compound	space group	system	functional	remark	perpendicular strain ε_⊥ along the (110) normal [%]
Ni₂B	I4/mcm	+1% biaxial strain in the (110) plane	PBE	-	-0.752
Na₂MnCoAs₂	P4̄m2	+1.6% biaxial strain in the (110) plane	PBEsol	doubtful	-0.605
ordered BaZr₀.₅Ti₀.₅O₃	P4/mmm	+1.5% biaxial strain in the (110) plane	PBE	-	-0.898
tetragonal ZrOS	-	-1.2% biaxial strain in the (110) plane	r2SCAN	-	0.875
rutile SnO2	P42/mnm	+2.4% biaxial strain in the (110) plane	PBEsol	-	-0.881
YPt₂Ga₂	I4/mmm	-3% biaxial strain in the (110) plane	PBE	-	6.795
Ba₂PbHf₃O₉	P4/mmm	+1.5% biaxial strain in the (110) plane	PBE	-	-1.008
Ag₃Au₅	I4/mmm	+1% biaxial strain in the (110) plane	PBEsol	-	-1.609
MnFeNi6	P4/mmm	-2.4% biaxial strain in the (110) plane	PBE	-	1.780
Nb₂MoRu₉	P4/mmm	-1.5% biaxial strain in the (110) plane	r2SCAN	-	1.028
ZrWTe₈	P422	-1% biaxial strain in the (110) plane	PBEsol	-	0.507
Sr₃HfTi₂O₉	P4/mmm	+1.6% biaxial strain in the (110) plane	r2SCAN	-	-1.010
Cu2CoSnSe4	I-42m	-1.2% biaxial strain in the (110) plane	PBEsol	-	1.257
ordered In₀.₇₅Ga₀.₂₅Se	I422	+1.2% biaxial strain in the (110) plane	PBEsol	-	-0.822
Sr3Ru2SnO9	P4/mmm	+1% biaxial strain in the (110) plane	PBE	-	-0.736
CoNi2Si6	I4/mmm	+0.5% biaxial strain in the (110) plane	PBE	-	-0.559
SrCaCu2O4	P4/mmm	-1% biaxial strain in the (110) plane	PBEsol	-	0.477
Ti₅C₂N₃	I4/mmm	-0.5% biaxial strain in the (110) plane	PBEsol	-	0.208
Ba₂InTaO₆	P4/mmm	-1.5% biaxial strain in the (110) plane	PBEsol	-	1.047
anatase TiO2	I41/amd	-0.5% biaxial strain in the (110) plane	PBEsol	-	0.547
Cs₂NaAuCl₆	I4/mmm	-1.2% biaxial strain in the (110) plane	PBE	-	0.439
ordered Sc₀.₅Al₀.₅N	P4/mmm	+1% biaxial strain in the (110) plane	PBE	-	-0.638
CuZnS₂	P4̄m2	+1% biaxial strain in the (110) plane	PBE	-	-1.417
Ba₃Mo₂O₇	I4/mmm	-2% biaxial strain in the (110) plane	PBEsol	-	1.591